formula	symmetry	case	method	remark	E − E(Pnma) [meV per atom]
Ni2In-type CaH2	P63/mmc, no. 194	input structure: Cmcm, No. 63	WC	doubtful: it includes the strain energy of another functional's geometry	44.51
AgTlTe	P-6m2, no. 187	-	HSE06	doubtful: it includes the strain energy of another functional's geometry	17.28
anatase-type SnO2	-	-	RPA@r2SCAN	-	-77.81